Compound; Space group; Case; Theory; Remark; Result
surface reaction Me-amd* + O* → CH₃NC(CH₃)NCH₂* + OH* on Co(0001); -; Me-amd: N,N'-dimethylacetamidinate; harmonic transition-state theory on optB88-vdW//rev-vdW-DF2; the same calculation in rev-vdW-DF2 missed its lab check on barriers; "log10 of the forward rate constant in site⁻¹ s⁻¹ at 200 °C and unit coverages 0.5; log10 of the forward rate constant in site⁻¹ s⁻¹ at 300 °C and unit coverages 2.7; log10 of the forward rate constant in site⁻¹ s⁻¹ at 400 °C and unit coverages 4.3; log10 of the reverse rate constant in s⁻¹ at 300 °C, per site at unit coverages 4.4"
RuTi; Pm-3m; Nb on Ru's site; r2SCAN; not checked against measurements; heat of solution of niobium (references: bulk Nb and bulk Ru) 1.94 eV
rearranged fluorinated wurtzite ZnO(10-10) with surface F, after 4.5 O/nm² are each replaced by 2 F; -; 1.34 nm² supercell; HSE06//r2SCAN+rVV10; a rebuilt layer, which a real surface needn't reach; shift of the vacuum level from the unmodified surface, relative to the potential deep in the slab -0.10 eV
surface reaction SiH₃N(CH₃)₂(ads) → N(CH₃)₂(ads) + SiH₃(ads) on Co/Si-terminated CoSi(100) with preadsorbed Si at a coverage of 13.7 nm⁻²; -; supercell area of 1.17 nm²; rev-vdW-DF2; this method missed its lab check on clean surfaces' barriers; "activation barrier relative to the adsorbed reactant 0.43 eV; apparent activation barrier, referenced to the gas-phase reactant -0.53 eV"
α-cristobalite SiO₂(101) slab with 4.9 single Si–OH groups per square nanometer of surface; -; "reaction O-Zr(MeCp)2(OMe)* + NH3 → O-Zr(MeCp)2(NH2)* + MeOH (co-reactant's ligand exchange; following O-H* + Zr(MeCp)2Me(OMe) → O-Zr(MeCp)2(OMe)* + CH4; the grafted Zr is bonded to one O of the surface), cell area 1.63 nm²"; rev-vdW-DF2//r2SCAN+rVV10; not checked against measurements; "ΔE_ads of the pre-reaction complex (negative when bound) -0.54 eV; energy of the separated products relative to the separated reactants 0.74 eV; relative energy of the adsorbed product state before desorption (separated reactants = 0) -0.10 eV; gaseous product desorption energy 0.84 eV"
reaction Al(dmap)Cl* → AlCl* + dmap* on Al-terminated Ni2Al3(10-11); -; dmap: 1-dimethylamino-2-propoxide; harmonic transition-state theory on rev-vdW-DF2; "this method missed its lab check on barriers; DFT didn't follow the whole path"; "200 °C forward rate constant, log10(k/s⁻¹) 0.0; 300 °C forward rate constant, log10(k/s⁻¹) 2.3; 400 °C forward rate constant, log10(k/s⁻¹) 3.8; log10 of the reverse rate constant in s⁻¹ at 300 °C, per site at unit coverages 1.6"
Br loss from SiBr₂I₂* to give SiBrI₂* and Br* on the Si-terminated (210) facet of HfSi (axis convention b < c < a); -; -; rev-vdW-DF2; "not checked against measurements; an adsorbate has partly split"; reaction energy at infinite separation of the adsorbed species -0.45 eV
zinc-blende GaP; -; Ga-site Pt (PtGa), charge -2, spin 1/2, about Cs symmetry, nucleus: P with 3 Ga at 2.31 to 2.33 Å and 1 Pt at 2.32 Å, 2.32 Å from the atom with the most spin, mean of 2 alike; PBEsol on HSE06 geometries; -; net unpaired spin inside the atomic Voronoi polyhedron 0.054 electrons
C; #227; complex formed by a substitutional Be dopant and a substitutional Be dopant (BeC–BeC), charge 0, spin 1, about C3v symmetry, nucleus: C with 4 C at 1.52 to 1.55 Å, 1.52 Å from the atom with the most spin, mean of 6 alike; HSE06; -; "¹³C hyperfine A-tensor eigenvalue closest to zero 0.88 MHz; principal ¹³C hyperfine coupling constant of intermediate magnitude -3.69 MHz; principal ¹³C hyperfine coupling constant of largest magnitude -4.62 MHz; core contribution to A_iso(¹³C) -1.24 MHz"
Sb₂Te₃; -; tellurium recoil atom, tetradymite structure, site with 3 Sb neighbours, 140 atoms, T = 0 K, r2SCAN+rVV10 lattice, knock-on along [0.68 -1 0.32 0.05] at 28° to the closest bond direction, path passing 1.2 Å from the Te atom 4.1 Å ahead, one run, E_PKA = 18.8 eV; r2SCAN molecular dynamics; -; "PE at 7.22 fs, referenced to the perfect lattice 0.34 eV; PE at 11.5 fs, referenced to the perfect lattice 1.05 eV; PE at 15.88 fs, referenced to the perfect lattice 2.36 eV; PE at 22.91 fs, referenced to the perfect lattice 5.43 eV; PE at 37.41 fs, referenced to the perfect lattice 5.57 eV; PE at 54.47 fs, referenced to the perfect lattice 6.44 eV"
an O vacancy near the interface of amorphous HfO2 on amorphous SiO2 (model 2); -; 1.0 Å into the amorphous HfO2 from interface 1, total charge 0, reaction: the O vacancy + H2 → 2 H on its cations; r2SCAN; "one path at one site in one model; the H2 is bound to the site; not checked against measurements"; "energy at the top of the minimum-energy path relative to the unreacted neutral site and isolated H₂ 0.53 eV; ΔEFS vs. neutral site + H₂(g) -0.78 eV"
first transition state in the aqueous cleavage of the Si-O bond of Si(C2H5)(CH3)2-OSiH3 (a cluster model of a silylated oxide or low-k film) by OH⁻; -; "3 further explicit waters, etchant at 1 mol/L, associative path; at this point: Si-O forms"; ωB97M-V/SMD//B3LYP-D4; -; "Wiberg index of the scissile Si–O bond to the leaving group 0.58; IAO atomic charge at the Si centre 1.52 e; IAO charge q(O) of the leaving atom -1.03 e; Wiberg index of the developing Si···O bond 0.19"